{"compound": "Cu₈LiZn₅", "space_group": "#12", "method": "PET-MAD-S 1.6 (machine-learned potential)", "ΔHf [eV atom⁻¹]": -0.12}
{"compound": "Cu₄SnGeTe₆", "space_group": "#8", "method": "r2SCAN", "ΔHf [eV atom⁻¹]": -0.15}